Calculated properties

Hf₃VC₂Si₂ (space group P3m1) by LDA => computed band gap Eg 0.00 eV
KBrCl₂ (space group P6₃/mmc), with the lattice vectors of RbBrCl₂ by r²SCAN => computed band gap Eg 2.75 eV
Sc₂SnSe (space group R-3m), with the lattice vectors of Sc₂GeSe by HSE12 => computed band gap Eg 0.00 eV
V₂Co₃ (space group Immm), P = 12 GPa by HSE (remark: doubtful: it relaxed to a cell whose proportions differ from the given one's by over 8%) => computed band gap Eg 0.00 eV
tetrarooseveltite (BiAsO₄) by GGA-PBEsol => computed band gap Eg 2.78 eV
HgTe (space group F-43m), +1.2% biaxial strain parallel to (001) by rVV10 => computed band gap Eg 0.00 eV; vs observed: unstrained HgTe (F-43m): band gap 0.0 eV (300 K)
scheelite SrWO₄ (space group I4₁/a) by sX-LDA => computed band gap Eg 5.88 eV
CaCdSi (space group P4/nmm) by GGA-PBEsol => computed band gap Eg 0.00 eV
ZrP₂O₆F₂ (space group P-3m1) by TPSS => computed band gap Eg 4.41 eV
TlHTe (space group P-1) by HSE06+D3 => computed band gap Eg 0.95 eV
ordered Sn₀.₁₂₅Si₀.₈₇₅ (space group R3m), -3% biaxial strain parallel to (0001) by WC => computed band gap Eg 0.00 eV
Mg₂NiAl₃ (space group P6₃/mmc) by HSE => computed band gap Eg 0.00 eV
stannite Ag₂CdGeSe₄ by HISS => computed band gap Eg 1.23 eV
K2ScH5 (space group P4/mmm), on the lattice of K2AlH5 by HSE => computed band gap Eg 3.27 eV
WGeSi (space group C2/c) by r²SCAN => computed band gap Eg 0.00 eV
MoAlSb (space group I4mm) by TM => computed band gap Eg 0.00 eV